formula, symmetry, case, method, remark, result
Zr3S5Se, Cm, -, HSE06+D3(BJ), -, enthalpy of formation -1.81 eV per atom
TiPb2S3Se3, P3m1, -, vdW-DF-cx, -, electronic DOS in a window of about ±0.2 eV centered on the Fermi energy 0.249 states/eV per atom
Cd2Zn2STe3, Pm, -, r2SCAN, without LO-TO splitting, highest Γ-point phonon frequency 245 cm^-1
Y2PbSnO6, R-3, keeping the La2PbSnO6 lattice, evGW@r2SCAN, -, calculated band-gap energy 4.32 eV
BaMgBiF, P4/nmm, -, r2SCAN+D3(BJ), -, directionally averaged hole effective mass (harmonic mean) 0.397 m0
MnSe, R-3m, -, r2SCAN+SOC, -, highest spin moment of any atom 4.298 Bohr magnetons; maximum absolute site-resolved orbital moment m_orb 0.009 Bohr magnetons
CaSn2S3, I4/mmm, -, PET-OMAD-S (machine-learned potential), without LO-TO splitting, highest Γ-point phonon frequency 224 cm^-1
Hf2Zr2CN3, P-3m1, -, r2SCAN, -, electronic DOS in a window of about ±0.2 eV centered on the Fermi energy 0.250 states/eV per atom
MoIrPt, I4mm, -, OFR2, -, electronic DOS in a window of about ±0.2 eV centered on the Fermi energy 0.740 states/eV per atom; average electron speed at the Fermi level 5.087 10⁵ m/s
RuPtO4, Cmmm, -, r2SCAN, -, enthalpy of formation -0.89 eV per atom
Sc6Co3RuNi2, I4mm, -, SevenNet-l3i5 (machine-learned potential), -, B0 123 GPa
ScZn2SbS3O3, P1, -, r2SCAN, -, cell volume per atom 15.6 Å³ per atom
wurtzite InAs, -, (0001)-plane biaxial strain: -4.5%, PBEsol, -, strain energy 45.26 meV/atom; average in-plane stress (tensile positive) -6.003 GPa
Cu2HgTiSSe3, Cm, -, r2SCAN, -, enthalpy of formation -0.62 eV per atom
ordered Ca2AuAs0.5P0.5, P2/m, -, LDA, doubtful: it includes the strain energy of another functional's geometry, enthalpy of formation -0.86 eV per atom
RhPtAl2, P4/mmm, -, r2SCAN, -, enthalpy of formation -1.09 eV per atom
PtRuNi2Si2, P4mm, -, HSE06, -, calculated band-gap energy 0.00 eV
ordered SnS0.2Se0.6Te0.2, R3m, "under uniaxial strain of +1.5% in the [0001] direction, other dimensions fixed", PBEsol, without LO-TO splitting, highest Γ-point phonon frequency 195 cm^-1
IrSF, R3m, -, optB88-vdW, -, calculated band-gap energy 1.03 eV
W6IrNi, Pm-3, -, r2SCAN, -, ρ_calc 18.58 g/cm3; average nearest-neighbor distance 2.539 angstrom; lattice constant a 4.946 angstrom; W-site bond length averaged over the 14 nearest neighbours 2.874 angstrom
YAlO3, R-3c, -, PBEsol, -, calculated band-gap energy 5.04 eV
Pt3CuAl2, P3m1, -, LDA (VWN), -, electronic DOS in a window of about ±0.2 eV centered on the Fermi energy 0.478 states/eV per atom
ordered Sn0.25Ge0.25Si0.5O2, Immm, -, LDA, -, calculated minimum direct band gap 2.733 eV
CaCdAl8O14, C2, under uniaxial strain of -0.75% in the [010] direction, HSE06, -, calculated minimum direct band gap 5.242 eV
FrZnI3, P6_3/mmc, -, PBEsol, -, second-order elastic constant C44 1.02 GPa; ω_max(Γ) of the simulation cell 154.9 cm^-1; Poisson's ratio (Voigt–Reuss–Hill average) 0.353
Mg2Nb2Se7, C2/m, -, r2SCAN, -, enthalpy of formation -0.86 eV per atom
Co3Ga2Ge2, Immm, -, HSE03, -, electronic DOS in a window of about ±0.2 eV centered on the Fermi energy 0.316 states/eV per atom
V4GaSnC2, P-6m2, -, r2SCAN, -, cell volume per atom 12.5 Å³ per atom
ZrAg5, P4/mmm, -, PBEsol, -, electronic DOS in a window of about ±0.2 eV centered on the Fermi energy 0.457 states/eV per atom; arithmetic mean of the Voigt and Reuss shear moduli 34.47 GPa; polycrystalline Young's modulus (Hill) 94.12 GPa; second-order elastic constant C11 159.0 GPa; second-order elastic constant C12 82.00 GPa; second-order elastic constant C13 104.3 GPa
PbSi5, C2/m, -, PBEsol, -, softest optical mode frequency at q = 0 (negative if unstable) 34.90 cm^-1
Cs3SbF6, R3, -, r2SCAN, -, calculated band-gap energy 5.04 eV
MgTlI3, P2_1/m, -, rVV10, -, directionally averaged hole effective mass (harmonic mean) 0.531 m0; arithmetic mean of the Voigt and Reuss shear moduli 6.88 GPa; polycrystalline Young's modulus (Hill) 18.43 GPa; ω_max(Γ) of the simulation cell 216.2 cm^-1; Poisson's ratio (Voigt–Reuss–Hill average) 0.340; aggregate compressional wave velocity VP 2.291 km s⁻¹